Simulation summary

Formula  Space group  Functional  Mass density [g/cc]  Decomposition energy (negative if stable) [meV atom⁻¹]  Cohesive energy [eV per atom]  DOS at E_F [per eV per atom]
trigonal NiCuSb2  P-3m1  r²SCAN  8.30  15  3.52  0.35